Calculated properties

Calculations on HoPdGa2 (Cmcm) with DFT-r2SCAN yield a Fermi-level DOS projected onto Ho 5d orbitals (per eV per Ho atom) of 0.63, a Fermi-level DOS projected onto Pd 4d orbitals (per eV per Pd atom) of 0.17, a Fermi-level DOS projected onto Ga 4s orbitals (per eV per Ga atom) of 0.029 and a Fermi-level DOS projected onto Ga 4p orbitals (per eV per Ga atom) of 0.27. Calculations on La3Ni2Sn2 (Immm) with DFT-r2SCAN yield a Fermi-level DOS projected onto La 5d orbitals (per eV per La atom) of 0.63, a Fermi-level DOS projected onto La 4f orbitals (per eV per La atom) of 0.065, a Fermi-level DOS projected onto Ni 3d orbitals (per eV per Ni atom) of 0.77, a Fermi-level DOS projected onto Sn 5s orbitals (per eV per Sn atom) of 0.015 and a Fermi-level DOS projected onto Sn 5p orbitals (per eV per Sn atom) of 0.56. With DFT-r2SCAN, we obtain for MgPt6In (P4/mmm) a Fermi-level DOS projected onto Pt 5d orbitals (per eV per Pt atom) of 0.86, a Fermi-level DOS projected onto In 5s orbitals (per eV per In atom) of 0.17 and a Fermi-level DOS projected onto In 5p orbitals (per eV per In atom) of 0.11. Calculations on La3Pd7Ge4 (C2/m) with DFT-r2SCAN yield a Fermi-level DOS projected onto La 5d orbitals (per eV per La atom) of 0.58, a Fermi-level DOS projected onto La 4f orbitals (per eV per La atom) of 0.069, a Fermi-level DOS projected onto Pd 4d orbitals (per eV per Pd atom) of 0.26, a Fermi-level DOS projected onto Ge 4s orbitals (per eV per Ge atom) of 0.034 and a Fermi-level DOS projected onto Ge 4p orbitals (per eV per Ge atom) of 0.57. Calculations on Ba6Au3Ge (P2_1/m) with DFT-r2SCAN yield a Fermi-level DOS projected onto Ba 5d orbitals (per eV per Ba atom) of 0.67, a Fermi-level DOS projected onto Au 5d orbitals (per eV per Au atom) of 0.024, a Fermi-level DOS projected onto Ge 4s orbitals (per eV per Ge atom) of 0.024 and a Fermi-level DOS projected onto Ge 4p orbitals (per eV per Ge atom) of 0.66. Calculations on FePtSb4 (P2/m) with DFT-r2SCAN yield a Fermi-level DOS projected onto Fe 3d orbitals (per eV per Fe atom) of 0.43, a Fermi-level DOS projected onto Pt 5d orbitals (per eV per Pt atom) of 0.070, a Fermi-level DOS projected onto Sb 5s orbitals (per eV per Sb atom) of 0.010 and a Fermi-level DOS projected onto Sb 5p orbitals (per eV per Sb atom) of 0.19. With DFT-r2SCAN, we obtain for MgRuO4 (Pnc2) a Fermi-level DOS projected onto Ru 4d orbitals (per eV per Ru atom) of 0.65 and a Fermi-level DOS projected onto O 2p orbitals (per eV per O atom) of 0.24. Calculations on Sc4Ag3In (R-3m) with DFT-r2SCAN yield a Fermi-level DOS projected onto Sc 3d orbitals (per eV per Sc atom) of 1.04, a Fermi-level DOS projected onto Ag 4d orbitals (per eV per Ag atom) of 0.080, a Fermi-level DOS projected onto In 5s orbitals (per eV per In atom) of 0.017 and a Fermi-level DOS projected onto In 5p orbitals (per eV per In atom) of 0.38. With DFT-r2SCAN, we obtain for CaPtInSn (Cmc2_1) a Fermi-level DOS projected onto Ca 3d orbitals (per eV per Ca atom) of 0.26, a Fermi-level DOS projected onto Pt 5d orbitals (per eV per Pt atom) of 0.14, a Fermi-level DOS projected onto In 5s orbitals (per eV per In atom) of 0.056, a Fermi-level DOS projected onto In 5p orbitals (per eV per In atom) of 0.27, a Fermi-level DOS projected onto Sn 5s orbitals (per eV per Sn atom) of 0.039 and a Fermi-level DOS projected onto Sn 5p orbitals (per eV per Sn atom) of 0.25. Calculations on Pt5Cu6Au (Cmmm) with DFT-r2SCAN yield a Fermi-level DOS projected onto Pt 5d orbitals (per eV per Pt atom) of 0.55, a Fermi-level DOS projected onto Cu 3d orbitals (per eV per Cu atom) of 0.26 and a Fermi-level DOS projected onto Au 5d orbitals (per eV per Au atom) of 0.13. With DFT-r2SCAN, we obtain for V12RhAl3 (Pmmm) a Fermi-level DOS projected onto V 3d orbitals (per eV per V atom) of 1.32, a Fermi-level DOS projected onto Rh 4d orbitals (per eV per Rh atom) of 0.23 and a Fermi-level DOS projected onto Al 3p orbitals (per eV per Al atom) of 0.23. With DFT-r2SCAN, we obtain for HfZrTiNi3PdAs4 (Pm) a Fermi-level DOS projected onto Hf 5d orbitals (per eV per Hf atom) of 0.25, a Fermi-level DOS projected onto Zr 4d orbitals (per eV per Zr atom) of 0.33, a Fermi-level DOS projected onto Ti 3d orbitals (per eV per Ti atom) of 0.42, a Fermi-level DOS projected onto Ni 3d orbitals (per eV per Ni atom) of 0.18, a Fermi-level DOS projected onto Pd 4d orbitals (per eV per Pd atom) of 0.068 and a Fermi-level DOS projected onto As 4s orbitals (per eV per As atom) of 0.005. With r2SCAN+rVV10, we obtain for Y6SnTe5 (C2/m) a Fermi-level DOS projected onto Y 4d orbitals (per eV per Y atom) of 0.78, a Fermi-level DOS projected onto Sn 5s orbitals (per eV per Sn atom) of 0.005, a Fermi-level DOS projected onto Sn 5p orbitals (per eV per Sn atom) of 0.11, a Fermi-level DOS projected onto Te 5s orbitals (per eV per Te atom) of 0.006 and a Fermi-level DOS projected onto Te 5p orbitals (per eV per Te atom) of 0.074. With DFT-r2SCAN, we obtain for MgFe3Ru3P4 (P-6m2) a Fermi-level DOS projected onto Fe 3d orbitals (per eV per Fe atom) of 0.85, a Fermi-level DOS projected onto Ru 4d orbitals (per eV per Ru atom) of 0.71 and a Fermi-level DOS projected onto P 3p orbitals (per eV per P atom) of 0.16. With DFT-r2SCAN, we obtain for BaNi2Zn (Pmma) a Fermi-level DOS projected onto Ba 5d orbitals (per eV per Ba atom) of 0.49, a Fermi-level DOS projected onto Ni 3d orbitals (per eV per Ni atom) of 0.74 and a Fermi-level DOS projected onto Zn 3d orbitals (per eV per Zn atom) of 0.005. With DFT-r2SCAN, we obtain for Sc2Fe3Ga (R-3m) a Fermi-level DOS projected onto Sc 3d orbitals (per eV per Sc atom) of 0.47, a Fermi-level DOS projected onto Fe 3d orbitals (per eV per Fe atom) of 0.60, a Fermi-level DOS projected onto Ga 4s orbitals (per eV per Ga atom) of 0.051 and a Fermi-level DOS projected onto Ga 4p orbitals (per eV per Ga atom) of 0.22.